Formula  System  Functional  Zinc-carbon distance in the activated complex (bond being broken) [angstrom]  Absolute value of the transition-state imaginary frequency, frozen slab [cm-1]  net QTAIM charge on the adsorbate in the transition state [e]  ZPVE correction to the forward barrier height [eV]
dissociation of Zn(C2H5)2* into Zn(C2H5)* and C2H5* on the Ir(111) surface precovered with C2H5 at 4.8 nm⁻²  surface cell area 1.03 nm²  rev-vdW-DF2  2.17  39  0.18  0.00